First-principles data

| Compound | Theory | Remark | Thermodynamic threshold energy at 0 K [eV] |
|---|---|---|---|
| dissociative attachment process e + MoO(OH) → O + Mo(OH)⁻ in the gas phase | B2GP-PLYP-D3(BJ)//ωB97X-D3(BJ) | not checked against measurements | 6.20 |